Computed values

## bare (0001) face of ruthenium, reaction HfCl4 → HfCl3* + Cl* at a full inhibitor layer of butylphosphonic acid (bound by BuPO3H2 → PC4H10O3* + ½ H2; 5.7 per nm²), less one molecule per cell,, 1.57 nm² supercell
r²SCAN+rVV10 results
remark: the inhibitors move aside, over an unknown barrier; the reference layer relaxed to a lower form
QTAIM charge of the reacting Ru atom at the transition state: 0.07 e
QTAIM charge of the reacting Hf atom at the transition state: 2.57 e
QTAIM charge of the reacting Cl atom at the transition state: -0.57 e